First-principles data

At the MEAM (force field) level, cubic Mo [Im-3m] (+1.6% biaxial strain in the (110) plane) shows a strain energy per atom of 11.21 meV/atom and a mean in-plane stress (negative in compression) of 7.080 GPa.
According to DFT-PBEsol, trigonal magnesium mercury zinc sulfide Mg2Hg3Zn3S8 [P3m1] has an enthalpy of formation of -0.71 eV per atom.
According to SevenNet-l3i5 (machine-learned potential), tetragonal tin lead silicide Sn2PbSi [I-42d] has a V/N of 33.6 Å3/atom.
According to DFT-r2SCAN, monoclinic silver potassium rubidium fluoride AgK2Rb2F5 [C2/m] has a conduction-band effective mass of 0.65 m₀.
At the PET-OMat-S+D3(BJ) (machine-learned potential) level, tetragonal ordered Cd0.8Zn0.2Se [I-4m2] shows a lowest q = 0 optical phonon frequency ν_opt (minus sign if imaginary) of 33.04 cm^-1.
According to TM, triclinic Cd2SnPbPSb3 [P1] has a calculated Eg of 0.00 eV.
According to DFT-PBEsol, hexagonal ordered Mo0.75W0.25N2 [P-6m2] has a static dielectric constant ε0 of 14.8.
According to DFT-r2SCAN, Zn2ZrO4 [Imma] has an enthalpy of formation of -2.43 eV per atom.
According to PET-OMat-S (machine-learned potential), cubic lithium magnesium mercury antimonide LiMgHgSb [F-43m] has a bulk elastic modulus of 42 GPa.
According to AFQMC, Ba2SeS5 [C2] has a crystal binding energy relative to isolated atoms of 3.931 eV per atom.
According to HSE06+D3, YSeI [Pmmn] has a calculated smallest valence-to-conduction band gap at the same k-point of 3.178 eV.
According to DFT-PBEsol, monoclinic La4C4S3O [Cm] has an orientationally averaged effective hole mass (harmonic average) of 2.238 m₀ and a highest Γ-point phonon frequency of the simulation cell of 1853 cm^-1.